[r2SCANh] triclinic Hf8Ge(CN2)15N2 in P1: calculated bandgap energy = 3.79 eV
[r2SCAN+rVV10] triclinic GeSiTe3 in P-1: ΔE_f = -0.03 eV per atom